First-principles data

Compound	Space group	System	Theory	Remark	Result
GaAl4PAs4	Imm2	(010) surface plane, 10.0-Å-thick slab	TASK	-	calculated minimum direct band gap 2.200 eV
SrMgPd2Ga	I-4m2	-	r2SCAN	-	DOS within ~0.4 eV of EF 0.437 states/eV per atom
LiIrPb2O6	R3	Ga substituting for Pb (site 2 of 2), 1 in 8	PBEsol	-	DOS within ~0.4 eV of EF 0.393 states/eV per atom
Ca3Pd8Au	R3m	Zn(Au) center, substituted fraction x = 1/4	PET-OMat-S (machine-learned potential)	-	ΔE_sub -0.19 eV
YRuPbSi	P21/m	-	r2SCAN	-	DOS within ~0.4 eV of EF 0.352 states/eV per atom
Sc2Mn2Ga2C	C2/m	(010) surface, 8.2 Å film	PBEsol	-	electron work function 3.71 eV
BaZnO2 (barium zinc oxide)	Pna21	(110) surface plane, 9.6-Å-thick slab	PET-OMAD-S (machine-learned potential)	-	surface formation energy 0.68 J m⁻²
Na3Ca2BiO6	Fddd	neutral Ca(i) center, simulation box of 24 atoms	HSE06	-	calculated largest spacing between adjacent energy levels near the Fermi level 2.529 eV; calculated E_LUMO − E_HOMO 1.504 eV
CsKZn2As2	P-3m1	(11-20) surface plane, 4.2-Å-thick slab	HSE06	-	calculated band gap 1.83 eV
RbC2N2I3	Pmmn	Se(I) center (1-fold site), substituted fraction x = 1/12	HSE06	doubtful: it includes the strain energy of another functional's geometry	ΔE_sub 0.89 eV
double perovskite In2MnNiO6	-	(010) surface plane, 10.6-Å-thick slab	vdW-DF2	-	electron affinity (EA) 5.64 eV
Be2Hf	Cmmm	-	LAK	-	calculated band gap 0.00 eV